Computed values

transition-state theory on r²SCAN+rVV10 gives the reaction [C5H7O2]* + HfCl4 → Cl* + [C5H7O2]HfCl3* at a full inhibitor layer of acetylacetone (enol) (bound by Hacac + OH* → C5H7O2* + H2O; 3.3 per nm²) on amorphous HfO2 film surface with an areal OH density of 6.7/nm² (10 Pa gas pressure, 1.19 nm² cell) (remark: not checked against measurements; from a constrained structure, not a true saddle; one patch of a glass that a learned potential made; the top may be a constrained point on the way into the layer; with estimated vibrations) a lg(rf / s⁻¹) per site, reverse reaction excluded, T = 250 °C of 3.6. transition-state theory on r²SCAN+rVV10 predicts that the reaction Ta(NMe2)5 → Ta(NMe2)4* + NMe2* (Ta(NMe2)5 = pentakis(dimethylamido)tantalum) at a full inhibitor layer of bis(dimethylamino)dimethylsilane (bound by SiMe2(NMe2)2 → SiC4H12N* + C2H6N*; 1.3 per nm²), less one molecule per cell, on bare TaN(100) (cubic, distorted) (10 Pa gas pressure, 1.54 nm² cell) (remark: not checked against measurements; from a constrained structure, not a true saddle; its electronic state is in doubt; the ideal slab's distortion is peculiar to this cell; with estimated vibrations) has a lg(rf / s⁻¹) per site, reverse reaction excluded, T = 250 °C of 4.1.